Calculated properties

## monoclinic Zr$_2$SSe$_2$Te [Pm], +0.8% uniaxial strain along [001]
HSE06+D3(BJ) results
volume per atom: 24.8 Å3/atom

## rhombohedral ordered Sn$_{0.2}$Ge$_{0.1}$Si$_{0.7}$ [R3m]
PBEsol results
heat of formation: 0.11 eV atom⁻¹

## trigonal ordered Ge$_{0.125}$Si$_{0.875}$ [P3m1], -1% biaxial strain in the (10-10) plane
LDA results
E$_{strain}$: 2.761 meV per atom
mean biaxial stress (tension positive): -2.171 GPa

## monoclinic HgCPN [P2$_1$/m]
LDA results
volume per atom: 18.1 Å3/atom

## PtPbBiO6 [P312], -1.2% biaxial strain in the (0001) plane
r2SCAN results
strain along the (0001) plane normal: 1.788 %

## triclinic CsSnAlF$_6$ [P1]
PET-MAD-S 1.6+D3(BJ) (machine-learned potential) results
remark: without LO-TO splitting
highest Γ-point phonon frequency: 640 cm-1

## Sr2Co6AlGa3 [P-6m2]
r2SCAN results
net magnetic moment μ: 0.59 μ_B/atom

## tetragonal LaBi$_2$O$_4$Br [P4/mmm], +1.6% uniaxial strain along [100], other dimensions held
r2SCAN+D3(BJ)-ATM results
remark: without LO-TO splitting
highest Γ-point phonon frequency: 507 cm-1